First-principles data

r²SCAN gives orthorhombic Ga2Pt4Cr [Ibam] an average volume per atom of 15.2 Å3/atom.
r²SCAN predicts that orthorhombic Al6InZn2As7Te2 [Cmc2_1] has an average volume per atom of 24.6 Å3/atom.